First-principles data

We ran rev-vdW-DF2 on HfZr3Sn2S4Se8 (Cm) and found that its energy of mixing from Hf2SnS2Se4 and Zr2SnS2Se4 in the P3m1 structure is 1.052 meV/atom.